First-principles data

[DFT-PBEsol] GaAl5P3As3 (P3m1) (remark: without LO-TO splitting): highest Γ-point phonon frequency = 449 cm-1
[DFT-r2SCAN] Ga₂Al₂P₃Sb (Amm2), lattice parameters set to Ga₂Al₂As₃Sb values: calculated direct gap Eg,dir = 0.336 eV